Crystal & Symmetry & System & Functional & Remark & Result & measured \\
\hline
GaAuMg$_{2}$Sr & I4mm & (100) facet, 6.6 Å slab & r2SCAN+SOC & - & work function 3.30 eV & - \\
Pd$_{3}$Ta$_{2}$ & I4/mmm & W$_{\mathrm{Ta}}$ defect, 1 of 10 replaced & PBEsol+DMFT & - & largest lasting moment of a d shell in the paramagnet 0.031 μB; largest instantaneous moment of a d shell 0.828 μB & - \\
NaK$_{3}$P$_{2}$O$_{6}$F$_{2}$ & P-3m1 & F$_{\mathrm{i}}^{×}$ defect, calculated in a cell of 42 atoms & BEEF-vdW & doubtful & net spin moment of the cell 0.996 μB & - \\
AlB2-type ZrB$_{2}$ & - & Na$_{\mathrm{Zr}}$ defect, with 25% sodium & r2SCAN & - & lattice constant a 3.160 Å; lattice constant c 3.590 Å; mean distance from the doped site to its 12 nearest neighbours 2.564 Å; change in volume per atom 0.609 % & - \\
AlFeMnMo & P4mm & Cu$_{\mathrm{Mn}}$ defect, 1 of 8 replaced & r2SCAN & - & lattice constant a 2.926 Å; lattice constant c 5.820 Å; mean distance from the doped site to its 14 nearest neighbours 2.718 Å; change in volume per atom 0.271 % & - \\
Bi$_{2}$O$_{2}$BrI & P4mm & freestanding sheet, number of layers: 1 & rVV10 & - & calculated smallest direct gap 1.834 eV & - \\
Ni$_{3}$CoFe$_{3}$ & R3m & - & MACE-MPA-0 (machine-learned potential) & - & elastic constant C44 61.56 GPa; Poisson's ratio (Hill average) 0.324; longitudinal speed of sound in a polycrystal 5.671 km/s; transverse speed of sound in a polycrystal 2.895 km/s; elastic Debye temperature 429.0 K & - \\
Al$_{6}$Pt$_{2}$W$_{3}$Nb & R3m & - & r2SCAN & - & density 11.13 g/cm³; mean distance to the nearest neighbour 2.560 Å; lattice constant a 5.108 Å; lattice constant c 23.69 Å; mean distance from W to its 16 nearest neighbours 2.973 Å; mean distance from Nb to its 16 nearest neighbours 2.987 Å & - \\
MgHf2S4 & C2/m & - & PET-OMat-S (machine-learned potential) & - & bulk modulus 70 GPa & - \\
Ni$_{20}$Fe$_{3}$B$_{6}$ & Fm-3m & B$_{\mathrm{Ni}}^{×}$ defect (12-fold site), 29-atom supercell, referenced to the pure elements & PET-OMat-S (machine-learned potential) & - & formation energy 1.44 eV & - \\
RuCaSrBaO$_{6}$ & F-43m & - & PBEsol+DMFT & not the ground state & calculated band gap 0.00 eV & - \\
FeIr3Ga2 & P4/mmm & (101) surface, 11.4 Å film & optB88-vdW & doubtful: it includes the strain energy of another functional's geometry & surface energy 2.24 J/m2 & - \\
Cr$_{2}$W$_{6}$V$_{3}$ & - & thin film exposing the (110) face, approximately 8 Å thick, indexed in the ordered unit cell, with Mo on the outermost Cr sites & PBEsol & - & density of states within about 0.2 eV of the Fermi level 0.800 states/eV per atom & - \\
Pd$_{2}$Nb$_{3}$ & I4/mmm & (101) facet, 8.3 Å slab & PBEsol & - & density of states within about 0.2 eV of the Fermi level 1.029 states/eV per atom & - \\
PtAgCu2 & P4/mmm & Ni substituting for Ag, 1 in 8 & HSE06 & - & density of states within about 0.4 eV of the Fermi level 0.270 states/eV per atom & - \\
BiNb$_{2}$K$_{3}$O$_{9}$ & P-3m1 & - & r2SCAN & - & lattice constant a 5.727 Å; lattice constant c 7.019 Å & - \\
CdS & R3m & (11-20) surface, 6.2 Å film & HSE12s & - & calculated smallest direct gap 2.965 eV & bulk CdS (P63mc): band gap = 2.5 eV (298 K) \\
Al$_{2}$Ba$_{3}$GeSi & - & thin film exposing the (100) face, approximately 11 Å thick, indexed in the ordered unit cell, with Zn on the outermost Al sites & BEEF-vdW & - & density of states within about 0.2 eV of the Fermi level 0.716 states/eV per atom & - \\
C15 TaV2 & Fd-3m & - & r2SCAN & - & lattice constant a 7.109 Å & a = 7.16 Å (MgCu2 type, neutron diffraction) \\
MgCs$_{2}$I$_{4}$ & I4/mmm & (100) facet, 5.8 Å slab & HSE03 & - & electron affinity 2.08 eV & - \\
Sc$_{3}$As$_{2}$S & Immm & (010) facet, 10.7 Å slab & LDA & doubtful & density of states within about 0.2 eV of the Fermi level 0.273 states/eV per atom & - \\
H$_{6}$InGaN$_{2}$F$_{6}$ & Cm & - & PBEsol & doubtful & hole mass (harmonic mean over directions) 4.277 m_e & - \\
ZnPt$_{2}$Si$_{2}$ & C2/m & (110) facet, 16.5 Å slab & r2SCAN & doubtful: it includes the strain energy of another functional's geometry & surface energy 1.32 J/m2 & - \\
AlZr$_{3}$O & Cmcm & Vac$_{\mathrm{Zr}}^{×}$ defect (15-fold site), 30-atom supercell, referenced to the pure elements & LDA & doubtful: it includes the strain energy of another functional's geometry & formation energy 2.94 eV & - \\